Calculated properties

| crystal | symmetry | functional | result |
|---|---|---|---|
| La2YCu3O6 | C2/m | DFT-PBEsol | polycrystalline shear modulus in the Voigt-Reuss-Hill approximation 29.05 GPa; aggregate Young's modulus Y (VRH) 80.41 GPa; maximum zone-centre phonon frequency ω_max of the modelled cell 659.1 1/cm; ΔE_mix vs. R-3m YCuO2 and R-3m LaCuO2 7.869 meV per atom; Poisson's ratio from the Hill-averaged bulk and shear moduli 0.384; longitudinal sound speed in the polycrystalline material 5.350 km s⁻¹ |
| CaHgIn2F10 | P-1 | DFT-PBEsol | polycrystalline shear modulus in the Voigt-Reuss-Hill approximation 14.14 GPa; aggregate Young's modulus Y (VRH) 36.32 GPa; Poisson's ratio from the Hill-averaged bulk and shear moduli 0.284; longitudinal sound speed in the polycrystalline material 3.104 km s⁻¹; transverse elastic wave velocity in the polycrystal 1.704 km s⁻¹ |
| Li2AuAs | Cmcm | DFT-PBEsol | polycrystalline shear modulus in the Voigt-Reuss-Hill approximation 22.38 GPa; aggregate Young's modulus Y (VRH) 57.41 GPa; Poisson's ratio from the Hill-averaged bulk and shear moduli 0.283; longitudinal sound speed in the polycrystalline material 3.252 km s⁻¹; transverse elastic wave velocity in the polycrystal 1.790 km s⁻¹; θ_D from the mean sound velocity 231.1 K |
| Co6In2CN | Fm-3m | PET-OMat-S (machine-learned potential) | polycrystalline shear modulus in the Voigt-Reuss-Hill approximation 84.13 GPa; aggregate Young's modulus Y (VRH) 220.3 GPa; maximum zone-centre phonon frequency ω_max of the modelled cell 649.2 1/cm; ΔE_mix vs. Pm-3m Co3InN and Pm-3m Co3InC 4.137 meV per atom; Poisson's ratio from the Hill-averaged bulk and shear moduli 0.310; longitudinal sound speed in the polycrystalline material 5.846 km s⁻¹ |
| Ta2NbGeSi5 | C2 | PET-OMat-S (machine-learned potential) | polycrystalline shear modulus in the Voigt-Reuss-Hill approximation 122.1 GPa; aggregate Young's modulus Y (VRH) 296.5 GPa; Poisson's ratio from the Hill-averaged bulk and shear moduli 0.214; longitudinal sound speed in the polycrystalline material 6.392 km s⁻¹; transverse elastic wave velocity in the polycrystal 3.857 km s⁻¹; θ_D from the mean sound velocity 514.7 K |
| Ba2SCl2 | P-3m1 | rVV10 | polycrystalline shear modulus in the Voigt-Reuss-Hill approximation 14.72 GPa; aggregate Young's modulus Y (VRH) 38.97 GPa; c11 56.55 GPa; c12 32.00 GPa; c13 29.42 GPa |
| Ga6P3SbAs2 | Cm | PET-MAD-S 1.6 (machine-learned potential) | polycrystalline shear modulus in the Voigt-Reuss-Hill approximation 43.18 GPa; aggregate Young's modulus Y (VRH) 106.8 GPa; maximum zone-centre phonon frequency ω_max of the modelled cell 362.6 1/cm; ΔE_mix vs. Cm Ga2PAs and Cm Ga2PSb 9.594 meV per atom; Poisson's ratio from the Hill-averaged bulk and shear moduli 0.236; Vickers hardness H_V from an empirical formula 6.520 GPa |
| K3BrCl2F6 | C2/m | PET-MAD-S 1.6 (machine-learned potential) | polycrystalline shear modulus in the Voigt-Reuss-Hill approximation 4.54 GPa; aggregate Young's modulus Y (VRH) 12.54 GPa; maximum zone-centre phonon frequency ω_max of the modelled cell 476.1 1/cm; ΔE_mix vs. C2/m KClF2 and C2/m KBrF2 1.984 meV per atom; Poisson's ratio from the Hill-averaged bulk and shear moduli 0.380; longitudinal sound speed in the polycrystalline material 3.126 km s⁻¹ |
| Sc2TeS | R-3m | SevenNet-l3i5 (machine-learned potential) | polycrystalline shear modulus in the Voigt-Reuss-Hill approximation 37.25 GPa; aggregate Young's modulus Y (VRH) 96.26 GPa; c11 128.3 GPa; c12 47.09 GPa; c13 55.85 GPa; c33 120.0 GPa |
| CuAg3 | Pm-3m | PET-OMAD-S (machine-learned potential) | polycrystalline shear modulus in the Voigt-Reuss-Hill approximation 39.71 GPa; aggregate Young's modulus Y (VRH) 107.6 GPa; c11 154.2 GPa; c12 108.2 GPa; c44 57.25 GPa; Poisson's ratio from the Hill-averaged bulk and shear moduli 0.355 |
| Sr2GaO4 | I4/mmm | hybrid DFT (HSE06) | polycrystalline shear modulus in the Voigt-Reuss-Hill approximation 29.45 GPa; aggregate Young's modulus Y (VRH) 81.44 GPa; c11 180.2 GPa; c12 70.93 GPa; c13 80.37 GPa; c33 227.2 GPa |
| Nb3V2Cr | Cmmm | PET-OMat-S (machine-learned potential) | polycrystalline shear modulus in the Voigt-Reuss-Hill approximation 14.40 GPa; aggregate Young's modulus Y (VRH) 42.04 GPa; maximum zone-centre phonon frequency ω_max of the modelled cell 254.8 1/cm; Poisson's ratio from the Hill-averaged bulk and shear moduli 0.460; longitudinal sound speed in the polycrystalline material 5.028 km s⁻¹; transverse elastic wave velocity in the polycrystal 1.370 km s⁻¹ |
| La2Ir2Cu | Immm | PET-OMat-S (machine-learned potential) | polycrystalline shear modulus in the Voigt-Reuss-Hill approximation 25.09 GPa; aggregate Young's modulus Y (VRH) 69.87 GPa; Poisson's ratio from the Hill-averaged bulk and shear moduli 0.392; longitudinal sound speed in the polycrystalline material 3.566 km s⁻¹; transverse elastic wave velocity in the polycrystal 1.502 km s⁻¹; θ_D from the mean sound velocity 181.4 K |
| In3AlAs4 | I-42m | PET-OMAD-S (machine-learned potential) | polycrystalline shear modulus in the Voigt-Reuss-Hill approximation 26.43 GPa; aggregate Young's modulus Y (VRH) 68.57 GPa; c11 79.18 GPa; c12 45.11 GPa; c13 44.87 GPa; c33 78.73 GPa |
| Cu2CdGeS2Te2 | Fmm2 | PET-MAD-S 1.6 (machine-learned potential) | polycrystalline shear modulus in the Voigt-Reuss-Hill approximation 21.66 GPa; aggregate Young's modulus Y (VRH) 57.88 GPa; Poisson's ratio from the Hill-averaged bulk and shear moduli 0.336; longitudinal sound speed in the polycrystalline material 4.004 km s⁻¹; transverse elastic wave velocity in the polycrystal 1.990 km s⁻¹; θ_D from the mean sound velocity 230.6 K |
| CaIn2SnO6 | R3 | MACE-MPA-0 (machine-learned potential) | polycrystalline shear modulus in the Voigt-Reuss-Hill approximation 57.75 GPa; aggregate Young's modulus Y (VRH) 151.6 GPa; c11 230.9 GPa; c12 114.9 GPa; c13 85.72 GPa; c33 191.7 GPa |